First-principles data

1. Rh₂BeGe in #225: PBEsol, harmonic softest optical mode frequency at q = 0 in GGA-PBEsol (negative if unstable) 184 1/cm, PBEsol wavenumber of the highest mode at q = 0 with no LO-TO correction 316 1/cm, lowest cell-doubling zone-boundary phonon frequency from PBEsol (imaginary frequencies given as negative) 96 1/cm, most negative imaginary-mode wavenumber calculated with the PBEsol functional (0 if none) 0 1/cm, maximum phonon frequency (PBEsol) 381 1/cm, mean vibrational frequency calculated with the PBEsol functional 209 1/cm
2. Si3O4NF in Cm: PBEsol, harmonic softest optical mode frequency at q = 0 in GGA-PBEsol (negative if unstable) 98 1/cm, PBEsol wavenumber of the highest mode at q = 0 with no LO-TO correction 1106 1/cm, lowest cell-doubling zone-boundary phonon frequency from PBEsol (imaginary frequencies given as negative) 48 1/cm, most negative imaginary-mode wavenumber calculated with the PBEsol functional (0 if none) 0 1/cm, maximum phonon frequency (PBEsol) 1178 1/cm, mean vibrational frequency calculated with the PBEsol functional 537 1/cm
3. Ir2ZnAl in P4/mmm, element: Zn: PBEsol, harmonic softest optical mode frequency at q = 0 in GGA-PBEsol (negative if unstable) 111 1/cm, PBEsol wavenumber of the highest mode at q = 0 with no LO-TO correction 369 1/cm, lowest cell-doubling zone-boundary phonon frequency from PBEsol (imaginary frequencies given as negative) 75 1/cm, most negative imaginary-mode wavenumber calculated with the PBEsol functional (0 if none) 0 1/cm, maximum phonon frequency (PBEsol) 391 1/cm, mean vibrational frequency calculated with the PBEsol functional 195 1/cm
4. NaMgF3 in Pm-3m, element: Na: PBEsol, harmonic softest optical mode frequency at q = 0 in GGA-PBEsol (negative if unstable) -50 1/cm, PBEsol wavenumber of the highest mode at q = 0 with no LO-TO correction 539 1/cm, lowest cell-doubling zone-boundary phonon frequency from PBEsol (imaginary frequencies given as negative) -123 1/cm, most negative imaginary-mode wavenumber calculated with the PBEsol functional (0 if none) -123 1/cm, maximum phonon frequency (PBEsol) 624 1/cm, ω_tilt of the octahedra (PBEsol, negative if imaginary) -123 1/cm
5. Hf₃Ru₂RhSn₃ in #189, element: Sn: PBEsol, harmonic softest optical mode frequency at q = 0 in GGA-PBEsol (negative if unstable) 80 1/cm, PBEsol wavenumber of the highest mode at q = 0 with no LO-TO correction 221 1/cm, lowest cell-doubling zone-boundary phonon frequency from PBEsol (imaginary frequencies given as negative) -48 1/cm, most negative imaginary-mode wavenumber calculated with the PBEsol functional (0 if none) -48 1/cm, maximum phonon frequency (PBEsol) 234 1/cm
6. half-Heusler HfIrSb in #216, element: Sb: PBEsol, harmonic softest optical mode frequency at q = 0 in GGA-PBEsol (negative if unstable) 163 1/cm, PBEsol wavenumber of the highest mode at q = 0 with no LO-TO correction 178 1/cm, lowest cell-doubling zone-boundary phonon frequency from PBEsol (imaginary frequencies given as negative) 85 1/cm, most negative imaginary-mode wavenumber calculated with the PBEsol functional (0 if none) 0 1/cm, maximum phonon frequency (PBEsol) 207 1/cm, mean vibrational frequency calculated with the PBEsol functional 144 1/cm
7. Pt₂CuZn in #123, element: Zn: PBEsol, harmonic softest optical mode frequency at q = 0 in GGA-PBEsol (negative if unstable) 102 1/cm, PBEsol wavenumber of the highest mode at q = 0 with no LO-TO correction 225 1/cm, lowest cell-doubling zone-boundary phonon frequency from PBEsol (imaginary frequencies given as negative) 21 1/cm, most negative imaginary-mode wavenumber calculated with the PBEsol functional (0 if none) 0 1/cm, maximum phonon frequency (PBEsol) 235 1/cm, mean vibrational frequency calculated with the PBEsol functional 143 1/cm
8. LiRu₂Sb in #225, element: Sb: PBEsol, harmonic softest optical mode frequency at q = 0 in GGA-PBEsol (negative if unstable) 165 1/cm, PBEsol wavenumber of the highest mode at q = 0 with no LO-TO correction 431 1/cm, lowest cell-doubling zone-boundary phonon frequency from PBEsol (imaginary frequencies given as negative) 61 1/cm, most negative imaginary-mode wavenumber calculated with the PBEsol functional (0 if none) 0 1/cm, maximum phonon frequency (PBEsol) 431 1/cm, mean vibrational frequency calculated with the PBEsol functional 225 1/cm
9. CaNiH₃ in #221: PBEsol, harmonic softest optical mode frequency at q = 0 in GGA-PBEsol (negative if unstable) 199 1/cm, PBEsol wavenumber of the highest mode at q = 0 with no LO-TO correction 1199 1/cm, lowest cell-doubling zone-boundary phonon frequency from PBEsol (imaginary frequencies given as negative) 136 1/cm, most negative imaginary-mode wavenumber calculated with the PBEsol functional (0 if none) 0 1/cm, maximum phonon frequency (PBEsol) 1306 1/cm, mean vibrational frequency calculated with the PBEsol functional 647 1/cm
10. BaPd₄As₄ in #87, element: Ba: PBEsol, harmonic softest optical mode frequency at q = 0 in GGA-PBEsol (negative if unstable) 51 1/cm, PBEsol wavenumber of the highest mode at q = 0 with no LO-TO correction 279 1/cm, lowest cell-doubling zone-boundary phonon frequency from PBEsol (imaginary frequencies given as negative) -14 1/cm, most negative imaginary-mode wavenumber calculated with the PBEsol functional (0 if none) -14 1/cm, maximum phonon frequency (PBEsol) 281 1/cm
11. BaAg2As2 in I4/mmm, element: Ba: PBEsol, harmonic softest optical mode frequency at q = 0 in GGA-PBEsol (negative if unstable) -21 1/cm, PBEsol wavenumber of the highest mode at q = 0 with no LO-TO correction 174 1/cm, lowest cell-doubling zone-boundary phonon frequency from PBEsol (imaginary frequencies given as negative) -26 1/cm, most negative imaginary-mode wavenumber calculated with the PBEsol functional (0 if none) -26 1/cm, maximum phonon frequency (PBEsol) 174 1/cm
12. HfPdAu₂ in #59, element: Au: PBEsol, harmonic softest optical mode frequency at q = 0 in GGA-PBEsol (negative if unstable) 63 1/cm, PBEsol wavenumber of the highest mode at q = 0 with no LO-TO correction 176 1/cm, lowest cell-doubling zone-boundary phonon frequency from PBEsol (imaginary frequencies given as negative) 46 1/cm, most negative imaginary-mode wavenumber calculated with the PBEsol functional (0 if none) 0 1/cm, maximum phonon frequency (PBEsol) 176 1/cm, mean vibrational frequency calculated with the PBEsol functional 114 1/cm
13. CaZrN₂ in #166: PBEsol, harmonic softest optical mode frequency at q = 0 in GGA-PBEsol (negative if unstable) 146 1/cm, PBEsol wavenumber of the highest mode at q = 0 with no LO-TO correction 603 1/cm, lowest cell-doubling zone-boundary phonon frequency from PBEsol (imaginary frequencies given as negative) 89 1/cm, most negative imaginary-mode wavenumber calculated with the PBEsol functional (0 if none) 0 1/cm, maximum phonon frequency (PBEsol) 615 1/cm, mean vibrational frequency calculated with the PBEsol functional 333 1/cm
14. YSn₃As₄ in #221: PBEsol, harmonic softest optical mode frequency at q = 0 in GGA-PBEsol (negative if unstable) -20 1/cm, PBEsol wavenumber of the highest mode at q = 0 with no LO-TO correction 203 1/cm, lowest cell-doubling zone-boundary phonon frequency from PBEsol (imaginary frequencies given as negative) 18 1/cm, most negative imaginary-mode wavenumber calculated with the PBEsol functional (0 if none) -20 1/cm, maximum phonon frequency (PBEsol) 204 1/cm
15. ScRu₂Sb in #225, element: Sb: PBEsol, harmonic softest optical mode frequency at q = 0 in GGA-PBEsol (negative if unstable) 188 1/cm, PBEsol wavenumber of the highest mode at q = 0 with no LO-TO correction 262 1/cm, lowest cell-doubling zone-boundary phonon frequency from PBEsol (imaginary frequencies given as negative) 128 1/cm, most negative imaginary-mode wavenumber calculated with the PBEsol functional (0 if none) 0 1/cm, maximum phonon frequency (PBEsol) 312 1/cm, mean vibrational frequency calculated with the PBEsol functional 192 1/cm
16. V₂OsSi in #40: PBEsol, harmonic softest optical mode frequency at q = 0 in GGA-PBEsol (negative if unstable) 121 1/cm, PBEsol wavenumber of the highest mode at q = 0 with no LO-TO correction 404 1/cm, lowest cell-doubling zone-boundary phonon frequency from PBEsol (imaginary frequencies given as negative) 96 1/cm, most negative imaginary-mode wavenumber calculated with the PBEsol functional (0 if none) 0 1/cm, maximum phonon frequency (PBEsol) 428 1/cm, mean vibrational frequency calculated with the PBEsol functional 253 1/cm
17. SrIn₃Ge in #107, element: Sr: PBEsol, harmonic softest optical mode frequency at q = 0 in GGA-PBEsol (negative if unstable) 27 1/cm, PBEsol wavenumber of the highest mode at q = 0 with no LO-TO correction 200 1/cm, lowest cell-doubling zone-boundary phonon frequency from PBEsol (imaginary frequencies given as negative) 27 1/cm, most negative imaginary-mode wavenumber calculated with the PBEsol functional (0 if none) 0 1/cm, maximum phonon frequency (PBEsol) 201 1/cm, mean vibrational frequency calculated with the PBEsol functional 92 1/cm
18. TlAgCdSe2 in I-4m2: PBEsol, harmonic softest optical mode frequency at q = 0 in GGA-PBEsol (negative if unstable) 22 1/cm, PBEsol wavenumber of the highest mode at q = 0 with no LO-TO correction 161 1/cm, lowest cell-doubling zone-boundary phonon frequency from PBEsol (imaginary frequencies given as negative) 16 1/cm, most negative imaginary-mode wavenumber calculated with the PBEsol functional (0 if none) 0 1/cm, maximum phonon frequency (PBEsol) 183 1/cm, mean vibrational frequency calculated with the PBEsol functional 84 1/cm
19. Ca₅Ga₃ in #140: PBEsol, harmonic softest optical mode frequency at q = 0 in GGA-PBEsol (negative if unstable) 62 1/cm, PBEsol wavenumber of the highest mode at q = 0 with no LO-TO correction 214 1/cm, lowest cell-doubling zone-boundary phonon frequency from PBEsol (imaginary frequencies given as negative) 32 1/cm, most negative imaginary-mode wavenumber calculated with the PBEsol functional (0 if none) 0 1/cm, maximum phonon frequency (PBEsol) 216 1/cm, mean vibrational frequency calculated with the PBEsol functional 125 1/cm
20. YNiC in P42/mmc: PBEsol, harmonic softest optical mode frequency at q = 0 in GGA-PBEsol (negative if unstable) 120 1/cm, PBEsol wavenumber of the highest mode at q = 0 with no LO-TO correction 849 1/cm, lowest cell-doubling zone-boundary phonon frequency from PBEsol (imaginary frequencies given as negative) 55 1/cm, most negative imaginary-mode wavenumber calculated with the PBEsol functional (0 if none) 0 1/cm, maximum phonon frequency (PBEsol) 903 1/cm, mean vibrational frequency calculated with the PBEsol functional 319 1/cm
21. NaSmNiO₄ in #107: PBEsol, harmonic softest optical mode frequency at q = 0 in GGA-PBEsol (negative if unstable) 123 1/cm, PBEsol wavenumber of the highest mode at q = 0 with no LO-TO correction 651 1/cm, lowest cell-doubling zone-boundary phonon frequency from PBEsol (imaginary frequencies given as negative) 57 1/cm, most negative imaginary-mode wavenumber calculated with the PBEsol functional (0 if none) 0 1/cm, maximum phonon frequency (PBEsol) 694 1/cm, mean vibrational frequency calculated with the PBEsol functional 313 1/cm
22. LaRhIn₅ in #123, element: In: PBEsol, harmonic softest optical mode frequency at q = 0 in GGA-PBEsol (negative if unstable) 65 1/cm, PBEsol wavenumber of the highest mode at q = 0 with no LO-TO correction 185 1/cm, lowest cell-doubling zone-boundary phonon frequency from PBEsol (imaginary frequencies given as negative) 32 1/cm, most negative imaginary-mode wavenumber calculated with the PBEsol functional (0 if none) 0 1/cm, maximum phonon frequency (PBEsol) 187 1/cm, mean vibrational frequency calculated with the PBEsol functional 112 1/cm
23. CsCl-type LiAg: PBEsol, harmonic softest optical mode frequency at q = 0 in GGA-PBEsol (negative if unstable) 338 1/cm, PBEsol wavenumber of the highest mode at q = 0 with no LO-TO correction 338 1/cm, lowest cell-doubling zone-boundary phonon frequency from PBEsol (imaginary frequencies given as negative) 40 1/cm, most negative imaginary-mode wavenumber calculated with the PBEsol functional (0 if none) 0 1/cm, maximum phonon frequency (PBEsol) 389 1/cm, mean vibrational frequency calculated with the PBEsol functional 210 1/cm
24. lead chloride (PbCl₂) in #225: PBEsol, harmonic softest optical mode frequency at q = 0 in GGA-PBEsol (negative if unstable) 78 1/cm, PBEsol wavenumber of the highest mode at q = 0 with no LO-TO correction 177 1/cm, lowest cell-doubling zone-boundary phonon frequency from PBEsol (imaginary frequencies given as negative) 33 1/cm, most negative imaginary-mode wavenumber calculated with the PBEsol functional (0 if none) 0 1/cm, maximum phonon frequency (PBEsol) 207 1/cm, mean vibrational frequency calculated with the PBEsol functional 107 1/cm